Computed values

Formula  Space group  System  Theory  Remark  Result
TaP  I41md  free-standing 0.43 nm thick (112) film, 4 atomic layers, unlike faces with the top one Ta-terminated  r2SCAN  -  signed vertical separation of layers 1 and 2 from the top after relaxation (negative: layers swapped) -0.338 Å; geometry-optimised interlayer separation (layers 2 and 3 from the top) 1.871 Å; geometry-optimised interlayer separation (layers 3 and 4 from the top) 0.894 Å
Ir  Fm3̄m  isolated 0.68 nm thick (110) slab, 5 layers of atoms, upper face decorated with ordered hydrogen adatoms at an areal density of 9.5 nm⁻²  r2SCAN  magnetic here, unlike the bulk, perhaps spuriously  geometry-optimised interlayer separation (layers 1 and 2 from the top) 1.274 Å; geometry-optimised interlayer separation (layers 2 and 3 from the top) 1.390 Å; geometry-optimised interlayer separation (layers 3 and 4 from the top) 1.450 Å